DFT results

At the ωB97M-V/SMD//B3LYP-D4 level, Si–O bond scission of Si(OH)2–O by HF together with HCl in water, cyclic Si(OH)2O(SiH2O) (cluster model for strained SiO2) (3 extra explicit H2O, [preassociated etchant] = 1 M, associative mechanism) (remark: this method missed its lab check; a structure keeps a stray imaginary mode) shows a ΔG of the adduct intermediate with respect to the separate reactants at 25 °C of -20.2 kJ/mol.
At the r²SCAN molecular dynamics level, the Si PKA in Si2N2O (sinoite structure (c < b < a), 3 N and 1 O neighbours, 200-atom cell, 0 K, knock-on about 3° from the line of one bond, heading away from that neighbour, 68° from a bonded-neighbour direction, polar angle 81° from c, line of flight 1.6 Å from the N atom 0.7 Å ahead, one 42.8 eV recoil event) shows a PKA kinetic energy at t = 36.58 fs of 7.10 eV, a PKA kinetic energy at t = 55.71 fs of 0.49 eV, a PKA kinetic energy at t = 83.59 fs of 0.52 eV, a PKA kinetic energy at t = 123.72 fs of 0.36 eV, a PKA kinetic energy at t = 184.6 fs of 0.21 eV and a PKA kinetic energy at t = 275.27 fs of 0.04 eV.
At the r²SCAN+rVV10 on rescaled r²SCAN geometries level, one F atom captured by the Ta monovacancy in Ta2C in #164 (remark: not checked against measurements) shows a log₁₀(N_vac/N_host) for a trapped F fraction of 0.5 at T = 100 °C of -40.1, a log₁₀(N_vac/N_host) for a trapped F fraction of 0.5 at T = 400 °C of -22.5 and a log₁₀(N_vac/N_host) for a trapped F fraction of 0.5 at T = 800 °C of -14.4.
At the HSE06 on r²SCAN geometries level, an In atom (bonded to 5 O at 2.05 to 2.24 Å) in a-InGaZnO (In:Ga:Zn = 10:1:1) (defect-free quenched configuration #6) (remark: such values missed their lab check, which had only other elements; a learned potential made the glass) shows a C_Q (e²qQ/h) of ¹¹⁵In of -141 MHz.
At the HSE06 ΔSCF on r²SCAN+rVV10 geometries level, an F atom (in C4F5; bonded to C, and to Si of the surface) of reacted octafluorocyclobutane (split into C4F5 (on N and Si) and 3 × F (on Si)) on bare β-Si3N4(0001) (coverage 0.67 per nm²) (remark: its lab check passed, but had no case like this; the surface is metastable, as it has a lower form; other products may be lower) shows a BE(F 1s) relative to E_vac of the surface prior to adsorption (single-line experimental calibration) of 693.51 eV.
According to PBEsol ΔSCF on r²SCAN+rVV10 geometries, a C atom (bonded to 3 H and Al; one of 2 alike) of intact adsorbed AlMe2Cl on (111) surface of TiN with a full NH overlayer where the next nitrogen layer would lie (1.08 nm⁻² coverage) (remark: its lab check passed, but had no case like this; an idealized termination; a bond of the surface opens; the hole is probably overscreened in this small cell) has a C 1s core-level binding energy relative to E_F (calibrated against one experimental peak) of 283.62 eV.
According to r²SCAN+rVV10//rev-vdW-DF2, the reaction Al(CH3)2Cl* → Al(CH3)Cl* + CH3* on Al-terminated Al3Ti(110) precovered with 8.6 Br per nm² (1.4 nm² cell) (remark: the same calculation in rev-vdW-DF2 missed its lab check on clean surfaces' barriers; the layer has a lower arrangement that the search missed; counts from the reactant's rearranged layer; the top may be too high, as its layer is in a higher form than the reactant's; may include a further rebuilding of the surface; a lower path, on which other bonds change too, may exist; only an estimate, as no saddle converged) has a transition-state energy relative to the gas-phase reactant of 3.91 eV.
According to r2SCAN meta-GGA, an O atom (of a hydroxyl; neighbours Ga at 1.92 Å (which has 3 O), Zn at 2.09 Å (4 O), Zn at 2.11 Å (4 O); H at 0.984 Å; 0.98 Å from the defect) at an O vacancy holding two H (charge +2; as one H on metal and a hydroxyl; the missing O was bonded to 1 Ga and 3 Zn; nearest metals Ga at 1.6 Å, Zn at 2.1 Å, Zn at 2.1 Å, Zn at 2.6 Å and In at 3.4 Å) in amorphous In-Ga-Zn oxide (In:Ga:Zn = 1:3:6) (remark: such values missed their lab check; a learned potential made the glass) has a C_Q(¹⁷O) of -5.09 MHz and a η (EFG) of 0.50.